First-principles data

compound	theory	remark	E_form of the neutral defect relative to bulk hcp Ti [eV]
adsorbed Ti atom on free-standing monolayer 2H-MoS₂ under 2% biaxial compressive strain	HSE06	the same atoms are lower as another defect; not checked against measurements	2.47